DFT-r2SCAN gives a-InGaZnO$_{4}$ with interstitial O (at a site where it rests at charge 0 as a peroxide ion, with O bonded to Ga at 2.00 Å, Zn at 2.28 Å, and O bonded to Ga at 1.93 Å, Zn at 2.14 Å, In at 2.43 Å) (remark: a learned potential made the glass; not checked against measurements, and a related check on crystals missed; a single hole may be bound too weakly; one site in one model; a lower form of another sort isn't counted) a (0/−) acceptor level below the conduction band of 0.24 eV and a (0/−) acceptor level above the valence band of 1.01 eV.